First-principles data

MACE-MPA-0 (machine-learned potential) predicts that Ga2LaYO6 (space group R32) has a highest zone-centre vibration of the computed cell of 671.6 cm⁻¹.
PBE predicts that a (110) film of Sn (thickness ~10 Å, Si replacing the outermost Sn atoms) has a mean distance to the nearest neighbour of 2.822 Å, a height between the outermost atoms of 7.620 Å and a distance from a replaced site to the nearest atom of the rest of the film of 2.735 Å.
MACE-MPA-0 (machine-learned potential) predicts that Sn3Sr2BaO9 (space group P-3m1, No. 164) has a volume of 14 Å³ per atom.
PBE+D3(BJ) gives a sheet of TaReS4 (space group Pm) (3 layers) a mean distance to the nearest neighbour of 2.402 Å, a height between the outermost atoms of 15.30 Å and a mean spacing of the layers of 6.052 Å.